Computed values

We ran MACE-MPA-0 (machine-learned potential) on Ta2NbC3 [Immm] (-3.6% uniaxial strain along [100]) and found that its strain energy per atom is 23.88 meV/atom and its axial stress under uniaxial loading (tensile positive) is -19.03 GPa. When MoS$_{8}$W$_{3}$ [P$\bar{6}$m2, hexagonal] (+0.5% [1$\bar{1}$00] uniaxial strain) is calculated with CHGNet 0.3.0+D3(BJ) (machine-learned potential), the strain energy per atom is 0.154 meV/atom and the axial stress under uniaxial loading (tensile positive) is 0.593 GPa. We ran r2SCAN meta-GGA on Ga$_{2}$In$_{2}$P$_{3}$Sb [Amm2, orthorhombic] (-1.6% [100] uniaxial strain) and found that its strain energy per atom is 2.009 meV/atom and its axial stress under uniaxial loading (tensile positive) is -1.607 GPa. We ran DFT-LDA on BaO$_{6}$PbSnTi [F$\bar{4}$3m, cubic] (+2.4% uniaxial deformation along [001], cell otherwise fixed) and found that its strain energy per atom is 6.296 meV/atom and its axial stress under uniaxial loading (tensile positive) is 6.810 GPa. We ran PET-MAD-S 1.6 (machine-learned potential) on HfSi$_{2}$Zr [P2$_{1}$/c, monoclinic] (+3% uniaxial deformation along [001], cell otherwise fixed) and found that its strain energy per atom is 11.60 meV/atom and its axial stress under uniaxial loading (tensile positive) is 6.978 GPa. When CuPt-ordered GaInSb$_{2}$ (-2.4% [0001] uniaxial strain) is calculated with SevenNet-0 (machine-learned potential), the strain energy per atom is 2.398 meV/atom and the axial stress under uniaxial loading (tensile positive) is -0.965 GPa. We ran MS2 on Sc$_{4}$Se$_{3}$Te$_{3}$ [C2, monoclinic] (under +3.6% shear between [010] and [001]) and found that its strain energy per atom is 2.706 meV/atom and its shear stress τ is 0.834 GPa. We ran MACE-MPA-0 (machine-learned potential) on lithium niobite (LiNbO$_{2}$) (under biaxial strain of -0.5% in the (0001) plane) and found that its strain energy per atom is 0.790 meV/atom and its avg. in-plane stress (+ = tension) is -2.458 GPa. We ran GGA-PBEsol on layered alpha-lithium aluminium oxide (under biaxial strain of -1.2% in the (0001) plane) and found that its strain energy per atom is 3.988 meV/atom and its avg. in-plane stress (+ = tension) is -6.236 GPa. We ran PET-OMAD-S (machine-learned potential) on Cd2SSe [P3m1] (+1.5% uniaxial strain along [0001]) and found that its strain energy per atom is 1.097 meV/atom and its axial stress under uniaxial loading (tensile positive) is 0.915 GPa. We ran MACE-MPA-0+D3(BJ) (machine-learned potential) on S$_{7}$SeSn$_{4}$ [R3m, rhombohedral] (under biaxial strain of +2.4% in the (0001) plane) and found that its strain energy per atom is 8.121 meV/atom and its avg. in-plane stress (+ = tension) is 2.206 GPa. When BaSrTi2O6 [R3m] (-1% biaxial strain in the (0001) plane) is calculated with GGA-PBE, the strain energy per atom is 2.664 meV/atom and the avg. in-plane stress (+ = tension) is -3.222 GPa.